DFT results

At the MACE-MPA-0 (machine-learned potential) level, the neutral Va_Pd defect in LaPdCu4 (R3m) (vs. pure elements, 24 atoms/cell) shows a formation energy of 1.5 eV.